{"formula": "In2GaAl3N6 (indium gallium aluminum nitride)", "sg": "No. 8", "case": "neutral Ga-on-Al antisite (site 3 of 3), supercell of 36 atoms", "xc": "DFT (PBE)", "mean outward shift of the defect site's first shell of neighbours [Å]": 0.056, "largest shift of a host atom [Å]": 0.067}
{"formula": "WMoN2", "sg": "P63/mmc", "case": "neutral W vacancy, under +0.75% of biaxial strain in the (0001) plane (on the ordered crystal's own axes), 32-atom cell", "xc": "DFT (PBE)", "mean outward shift of the defect site's first shell of neighbours [Å]": 0.001, "largest shift of a host atom [Å]": 0.113}
{"formula": "MoTe2 (molybdenum telluride)", "sg": "No. 11", "case": "neutral vacancy on the Te sublattice (site 1 of 4), supercell of 24 atoms", "xc": "r²SCAN+D3(BJ)", "mean outward shift of the defect site's first shell of neighbours [Å]": -0.047, "largest shift of a host atom [Å]": 0.269}
{"formula": "La2FeAlO6 (lanthanum iron aluminum oxide)", "sg": "No. 148", "case": "neutral vacancy on the Al sublattice, supercell of 40 atoms", "xc": "DFT (PBE)", "remark": "not the ground state", "mean outward shift of the defect site's first shell of neighbours [Å]": 0.210, "largest shift of a host atom [Å]": 0.249}
{"formula": "CaCoAuAl9 intermetallic", "sg": "No. 187", "case": "neutral Co-on-Al antisite (10-fold site), supercell of 24 atoms", "xc": "DFT (PBEsol)", "mean outward shift of the defect site's first shell of neighbours [Å]": -0.167, "largest shift of a host atom [Å]": 0.430}
{"formula": "WMo3Te8 (tungsten molybdenum telluride)", "sg": "No. 187", "case": "neutral vacancy on the Te sublattice (site 2 of 4), supercell of 36 atoms", "xc": "rev-vdW-DF2", "mean outward shift of the defect site's first shell of neighbours [Å]": 0.479, "largest shift of a host atom [Å]": 1.764}
{"formula": "As2 Ga1 In2 Sb1", "sg": "No. 156", "case": "neutral In-on-As antisite (site 3 of 4), supercell of 48 atoms", "xc": "DFT (PBE)", "mean outward shift of the defect site's first shell of neighbours [Å]": 0.097, "largest shift of a host atom [Å]": 0.128}
{"formula": "Cd4Se3S", "sg": "P-43m", "case": "neutral Se vacancy, 32-atom cell", "xc": "DFT (PBE)", "mean outward shift of the defect site's first shell of neighbours [Å]": -0.146, "largest shift of a host atom [Å]": 0.746}
{"formula": "TiVRuC", "sg": "P-3m1", "case": "neutral C vacancy (next to 6 V), 32-atom cell", "xc": "DFT (PBEsol)", "mean outward shift of the defect site's first shell of neighbours [Å]": 0.057, "largest shift of a host atom [Å]": 0.070}
{"formula": "S1 Se1 W1", "sg": "No. 187", "case": "neutral Se-on-S antisite, supercell of 24 atoms", "xc": "PBE+D3(BJ)", "mean outward shift of the defect site's first shell of neighbours [Å]": 0.025, "largest shift of a host atom [Å]": 0.026}
{"formula": "NiO (nickel oxide)", "sg": "No. 166", "case": "neutral vacancy on the O sublattice, supercell of 28 atoms", "xc": "DFT (PBEsol)", "mean outward shift of the defect site's first shell of neighbours [Å]": -0.124, "largest shift of a host atom [Å]": 0.128}
{"formula": "HfTiC2 (hafnium titanium carbide)", "sg": "No. 166", "case": "neutral vacancy on the Hf sublattice, supercell of 28 atoms", "xc": "DFT-LDA", "mean outward shift of the defect site's first shell of neighbours [Å]": 0.067, "largest shift of a host atom [Å]": 0.069}
{"formula": "CuAu-ordered AlInAs2", "sg": "No. 115", "case": "neutral vacancy on the As sublattice, biaxially strained by +2.4% in the (001) plane (ordered-cell indices), supercell of 32 atoms", "xc": "DFT (PBEsol)", "mean outward shift of the defect site's first shell of neighbours [Å]": -0.145, "largest shift of a host atom [Å]": 0.554}
{"formula": "YRu2Si2", "sg": "I4/mmm", "case": "neutral Ru vacancy, 25-atom cell", "xc": "r2SCAN meta-GGA", "mean outward shift of the defect site's first shell of neighbours [Å]": -0.093, "largest shift of a host atom [Å]": 0.106}
{"formula": "As1 In2 P1", "sg": "No. 115", "case": "neutral As-on-In antisite, supercell of 32 atoms", "xc": "DFT (PBEsol)", "mean outward shift of the defect site's first shell of neighbours [Å]": -0.021, "largest shift of a host atom [Å]": 0.058}
{"formula": "Ge1 O8 Si3", "sg": "No. 12", "case": "neutral vacancy on the Si sublattice (site 1 of 2), supercell of 36 atoms", "xc": "DFT (PBEsol)", "mean outward shift of the defect site's first shell of neighbours [Å]": 0.108, "largest shift of a host atom [Å]": 0.142}
{"formula": "Ge2 Hf1 O8 Sn1", "sg": "No. 82", "case": "neutral Sn-on-Ge antisite (site 1 of 2), supercell of 24 atoms", "xc": "DFT (PBE)", "mean outward shift of the defect site's first shell of neighbours [Å]": 0.173, "largest shift of a host atom [Å]": 0.180}
{"formula": "GaAlO3 (gallium aluminum oxide)", "sg": "No. 8", "case": "neutral Al-on-Ga antisite (4-fold site), supercell of 30 atoms", "xc": "DFT (PBE)", "mean outward shift of the defect site's first shell of neighbours [Å]": -0.069, "largest shift of a host atom [Å]": 0.071}
{"formula": "Al1 C4 Si1 Ti6", "sg": "No. 187", "case": "neutral vacancy on the C sublattice (site 2 of 2), supercell of 48 atoms", "xc": "r2SCAN meta-GGA", "mean outward shift of the defect site's first shell of neighbours [Å]": 0.064, "largest shift of a host atom [Å]": 0.073}
{"formula": "KAg3Se2 (potassium silver selenide)", "sg": "No. 12", "case": "neutral vacancy on the Ag sublattice (next to 7 Ag and 3 Se), supercell of 36 atoms", "xc": "DFT (PBE)", "mean outward shift of the defect site's first shell of neighbours [Å]": -0.081, "largest shift of a host atom [Å]": 0.619}
{"formula": "ZrTiNbN3 (zirconium titanium niobium nitride)", "sg": "No. 44", "case": "neutral Zr-on-Nb antisite, supercell of 30 atoms", "xc": "r2SCAN meta-GGA", "mean outward shift of the defect site's first shell of neighbours [Å]": -0.004, "largest shift of a host atom [Å]": 0.101}
{"formula": "CdPtF6 (cadmium platinum fluoride)", "sg": "No. 148", "case": "neutral Cd-on-Pt antisite, supercell of 32 atoms", "xc": "DFT (PBEsol)", "mean outward shift of the defect site's first shell of neighbours [Å]": 0.212, "largest shift of a host atom [Å]": 0.217}
{"formula": "stannite Cu2ZnSnS4", "case": "neutral vacancy on the Zn sublattice, supercell of 32 atoms", "xc": "DFT (PBEsol)", "mean outward shift of the defect site's first shell of neighbours [Å]": -0.114, "largest shift of a host atom [Å]": 0.116}
{"formula": "Cd5 Mg3 Se2 Te6", "sg": "No. 160", "case": "neutral vacancy on the Cd sublattice (site 5 of 5), supercell of 48 atoms", "xc": "DFT-LDA", "mean outward shift of the defect site's first shell of neighbours [Å]": -0.077, "largest shift of a host atom [Å]": 0.218}
{"formula": "fluorite-type CoSi2", "sg": "Fm-3m", "case": "neutral Si vacancy, 24-atom cell", "xc": "DFT (PBE)", "mean outward shift of the defect site's first shell of neighbours [Å]": -0.014, "largest shift of a host atom [Å]": 0.015}
{"formula": "WSiC2", "sg": "R3m", "case": "neutral Si vacancy, 28-atom cell", "xc": "DFT (PBEsol)", "mean outward shift of the defect site's first shell of neighbours [Å]": 0.279, "largest shift of a host atom [Å]": 0.303}
{"formula": "CoFe intermetallic", "sg": "No. 65", "case": "neutral Fe-on-Co antisite, supercell of 32 atoms", "xc": "DFT (PBEsol)", "mean outward shift of the defect site's first shell of neighbours [Å]": -0.001, "largest shift of a host atom [Å]": 0.015}
{"formula": "Al2 As1 P1", "sg": "No. 31", "case": "neutral As-on-P antisite, supercell of 32 atoms", "xc": "DFT (PBEsol)", "mean outward shift of the defect site's first shell of neighbours [Å]": 0.061, "largest shift of a host atom [Å]": 0.062}
{"formula": "GaAl4Sb5 (gallium aluminum antimonide)", "sg": "No. 44", "case": "neutral Sb-on-Al antisite (site 1 of 2), supercell of 30 atoms", "xc": "r2SCAN meta-GGA", "mean outward shift of the defect site's first shell of neighbours [Å]": 0.268, "largest shift of a host atom [Å]": 0.331}
{"formula": "SrAg2 intermetallic", "sg": "No. 74", "case": "neutral vacancy on the Sr sublattice, supercell of 24 atoms", "xc": "DFT (PBE)", "mean outward shift of the defect site's first shell of neighbours [Å]": -0.023, "largest shift of a host atom [Å]": 0.120}
{"formula": "In2ScN3", "sg": "Cmc21", "case": "neutral N vacancy (site 1 of 3), 24-atom cell", "xc": "DFT (PBE)", "mean outward shift of the defect site's first shell of neighbours [Å]": -0.049, "largest shift of a host atom [Å]": 0.135}
{"formula": "GaAl4P5", "sg": "Imm2", "case": "neutral Al vacancy (site 1 of 2), 30-atom cell", "xc": "DFT (PBEsol)", "mean outward shift of the defect site's first shell of neighbours [Å]": -0.147, "largest shift of a host atom [Å]": 0.184}